DFT results

Cd2Hg2ZnS5 [R3m] (-1.5% biaxial strain in the (0001) plane) was studied in HSE06, where its lowest optical phonon frequency at Γ (imaginary shown as negative) equals 23.41 cm^-1.
Within PET-MAD-S 1.6 (machine-learned potential), CdGa2SnAs4 [I-42m] is found to have a G_Hill of 30.15 GPa, an E_Hill of 76.99 GPa, an elastic modulus C11 of 83.22 GPa, an elastic modulus C12 of 43.76 GPa, an elastic modulus C13 of 44.47 GPa and an elastic modulus C33 of 85.82 GPa.